Task: estimate the DFT (LDA) result for Hf3ZrSe12 (space group Cm) (remark: doubtful: it includes the strain energy of another functional's geometry).
Answer: energy relative to the composition-weighted average of HfSe3 and ZrSe3 in their P21/m forms 0.294 meV/atom